Simulation summary

Crystal; Space group; System; Functional; Remark; Result
MgGeO3; C2/m; -1% biaxial strain in the (001) plane; revPBE+D3(BJ); -; directionally averaged hole effective mass (harmonic mean) 2.916 m_e
SiO2; C2/c; -1.5% biaxial strain in the (001) plane; DFT (PBEsol); doubtful; directionally averaged hole effective mass (harmonic mean) 6.668 m_e
LaScB2O6; R-3; -; SCAN; -; directionally averaged hole effective mass (harmonic mean) 1.881 m_e
HfZrCl8; P2; -; DFT-LDA; doubtful; directionally averaged hole effective mass (harmonic mean) 1.919 m_e
CdSnS2; R3m; -0.75% uniaxial strain along [1-100]; DFT-LDA; doubtful: the gap is so narrow that the bands may be inverted; directionally averaged hole effective mass (harmonic mean) 0.212 m_e
In8TeSSe6; Cm; -1.6% biaxial strain in the (100) plane; r2SCAN+D3(BJ); -; directionally averaged hole effective mass (harmonic mean) 0.285 m_e
GeSi4; C2/m; +3% uniaxial strain along [010], other dimensions held; DFT-LDA; -; directionally averaged hole effective mass (harmonic mean) 0.183 m_e
Y2O3; P21/m; +1.5% biaxial strain in the (010) plane, other dimensions held; r2SCAN meta-GGA; -; "directionally averaged hole effective mass (harmonic mean) 1.271 m_e; E_strain 6.729 meV atom⁻¹; average of the two in-plane principal stresses (tension taken as positive) 5.402 GPa"
Pb2HfTiO6; P4/mmm; at 1.5 GPa; DFT (PBEsol); -; directionally averaged hole effective mass (harmonic mean) 0.418 m_e
CdZn3SSe3; R3m; -; revTPSS; -; directionally averaged hole effective mass (harmonic mean) 0.281 m_e
Sn2OF2; C2/m; -; DFT-LDA; -; directionally averaged hole effective mass (harmonic mean) 0.649 m_e
NaBiTi2O6; P4/mmm; -; DFT-LDA; doubtful; directionally averaged hole effective mass (harmonic mean) 1.463 m_e